Calculated properties

## hcp Os (10-11)
r2SCAN results
surface energy: 3.74 J/m²